Simulation summary

- molybdenum trioxide (P1, #1), spin polarisation off: r2SCAN+rVV10 density 4.38 g/cm³, cohesive energy 5.67 eV/atom; vs observed: MoO3 (orthorhombic, Pnma): density 4.692 g/cm³, cohesive energy 2136 kJ/mol, or 5.535 eV per atom (atomization energy at 0 K)
- Mn2SiO4 (Pnma): HSE06 calculated least direct gap 3.78 eV, density 4.13 g/cm³; vs observed: density 4.129 g/cm³ (olivine, single crystal, 298 K)
- pyrite-type rhodium ditelluride: r2SCAN formation energy -0.43 eV/atom
- ZrAuRbTe₃ (P2₁/m, #11): r2SCAN+rVV10 volume 31.6 Å³/atom
- Al₂TcCe (Cmcm, #63): PBE calculated band gap 0.00 eV
- RhCaF₆ (R-3, #148): r2SCAN volume 14.6 Å³/atom
- PtK₂P₂ (Cmcm, #63): PBE density 4.37 g/cm³, cohesive energy 3.19 eV/atom, states at Fermi level 0.68 per eV per atom
- SnHg₂Se₄ (Pmn2₁, #31): r2SCAN+rVV10 density 6.94 g/cm³, cohesive energy 2.56 eV/atom; vs observed: SnHg2Se4 (thiogallate (defect chalcopyrite), I-4): density 7.13 g/cm³ (calculated from lattice parameters, X-ray)
- GaInAu₂Se₄ (I222, #23): HSE06 calculated band gap 1.59 eV
- antimony pentoxide (Ima2, #46): r2SCAN calculated band gap 2.13 eV; vs observed: Sb2O5 (phase not stated): band gap 3.0 eV (anodic passive film on the metal)
- Sr2As2O3Se2 (C2/c): HSE06 calculated band gap 3.10 eV
- Pt2BeAl (P21): r2SCAN shear modulus 62 GPa, Young's modulus 169 GPa
- MgCaK₃SbO₆ (C2, #5): r2SCAN volume 14.1 Å³/atom
- La3TlAs (Cmcm): r2SCAN net magnetic moment 0.25 μB/atom
- Ti3Rh2Cd3 (P-62m): r2SCAN formation energy -0.42 eV/atom
- arsenic trioxide (Fd-3m, #227): PBE density 3.15 g/cm³, energy above competing phases 9 meV/atom, cohesive energy 4.25 eV/atom; vs observed: As2O3 (phase not stated): cohesive energy 4.16 eV per atom (heats of formation); As2O3 (phase not stated): density 3.865 g/cm³ (289 K, specific gravity 60/60 F)